DFT results

Calculations on the surface reaction SiH$_4$(ads) + Cl(ads) → SiH$_3$(ads) + HCl(ads) on Ru(0001) bearing 5.9 preadsorbed Cl per nm² (supercell area of 1.02 nm²) with rev-vdW-DF2 yield a silicon-hydrogen distance in the activated complex (bond being broken) of 3.31 Å, a forming H-Cl bond distance at the TS of 1.31 Å, an abs(ν$_{imag}$) at the TS, rigid slab of 249 1/cm and a total net Bader charge of the adsorbed species in the TS geometry of 0.26 e.
With rev-vdW-DF2, we obtain for the elementary step Si$_3$H$_8$* → SiH$_3$SiH$_2$SiH$_2$* + H* on RuSi(110) (CsCl structure, Ru/Si termination) precovered with 12.3 O nm⁻² (supercell area of 0.97 nm²) (remark: the layer has a lower arrangement that the search missed; the surface itself rearranges; counts from the reactant's rearranged layer; the search may have missed a lower arrangement of the layer; may include a further rebuilding of the surface) a silicon-hydrogen distance in the activated complex (bond being broken) of 1.69 Å, an abs(ν$_{imag}$) at the TS, rigid slab of 150 1/cm, a total net Bader charge of the adsorbed species in the TS geometry of 0.17 e and a ΔZPE‡ (forward) of -0.02 eV.
Calculations on SiH$_2$I$_2$(a) → SiHI$_2$(a) + H(a) on Si-terminated TaSi$_2$(10$\bar{1}$2) predosed to a coverage of 6.5 I atoms/nm² (supercell area of 1.53 nm²) with rev-vdW-DF2 (remark: the barrier may be far too high, as the path may not begin at the reactant's lowest pose; the surface itself rearranges; the search may have missed a lower arrangement of the layer; a lower path, on which other bonds change too, may exist) yield a silicon-hydrogen distance in the activated complex (bond being broken) of 2.04 Å, an abs(ν$_{imag}$) at the TS, rigid slab of 146 1/cm, a total net Bader charge of the adsorbed species in the TS geometry of -0.47 e and a ΔZPE‡ (forward) of -0.11 eV.
With rev-vdW-DF2, we obtain for the surface step Si$_3$H$_8$* → SiH$_3$SiHSiH$_3$* + H* on the Si-terminated (011) facet of MnP-structured RhSi (axis convention b < a < c) at 12.6 Si/nm² precoverage (supercell area of 1.58 nm²) (remark: the search may have missed a lower arrangement of the layer) a silicon-hydrogen distance in the activated complex (bond being broken) of 1.67 Å, an abs(ν$_{imag}$) at the TS, rigid slab of 136 1/cm, a total net Bader charge of the adsorbed species in the TS geometry of -0.21 e and a ΔZPE‡ (forward) of -0.07 eV.
With rev-vdW-DF2, we obtain for the reaction SiHC(CH3)(NCH3)2* → SiC(CH3)(NCH3)2* + H* on Co(0001) a silicon-hydrogen distance in the activated complex (bond being broken) of 1.92 Å, an abs(ν$_{imag}$) at the TS, rigid slab of 481 1/cm, a total net Bader charge of the adsorbed species in the TS geometry of -0.61 e and a ΔZPE‡ (forward) of -0.04 eV.
Calculations on SiH$_4$(a) → SiH$_3$(a) + H(a) on Si-terminated Mo$_3$Si(110) predosed to a coverage of 7.4 Br atoms/nm² (supercell area of 1.35 nm²) with rev-vdW-DF2 yield a silicon-hydrogen distance in the activated complex (bond being broken) of 2.20 Å, an abs(ν$_{imag}$) at the TS, rigid slab of 521 1/cm, a total net Bader charge of the adsorbed species in the TS geometry of -0.28 e and a ΔZPE‡ (forward) of -0.05 eV.
Calculations on the reaction SiHCl3* → SiCl3* + H* on Si-terminated PtSi(011) (axes b < a < c) precovered with 3.8 CH2CHCH2 per nm² (supercell area of 1.58 nm²) with rev-vdW-DF2 (remark: the barrier may be too high, as the path starts above the reactants' lowest state) yield a silicon-hydrogen distance in the activated complex (bond being broken) of 1.65 Å, an abs(ν$_{imag}$) at the TS, rigid slab of 115 1/cm, a total net Bader charge of the adsorbed species in the TS geometry of -0.35 e and a ΔZPE‡ (forward) of -0.11 eV.
Calculations on Si$_3$H$_8$(a) → SiH$_3$SiHSiH$_3$(a) + H(a) on Si-terminated NbSi$_2$(10$\bar{1}$2) predosed to a coverage of 5.2 I atoms/nm² (supercell area of 1.53 nm²) with rev-vdW-DF2 (remark: the layer rearranges into a higher form than its reference, and a lower one may exist) yield a silicon-hydrogen distance in the activated complex (bond being broken) of 1.85 Å, an abs(ν$_{imag}$) at the TS, rigid slab of 340 1/cm, a total net Bader charge of the adsorbed species in the TS geometry of -0.32 e and a ΔZPE‡ (forward) of -0.05 eV.